Calculated properties

a mean-field microkinetic model on optB88-vdW//rev-vdW-DF2 (worse than guessing on published processes) gives thermal atomic layer deposition of Ru on Ru(0001) from Ru(Me-amd)2(CO)2 and H2, with the metal precursor dosed first (doses: 10 Pa for 2 s then 100 Pa for 10 s, with 5 s purges, Me-amd: N,N'-dimethylacetamidinate) (remark: this model missed its lab check; the model has no sink for the precursor's carbon, so any that stays limits growth; no growth of Ru, with solid C favoured; that may be false, as this functional puts deposition too far uphill) a net Ru gain per ALD cycle at a substrate temperature of 100 °C of 0.00 atoms/nm².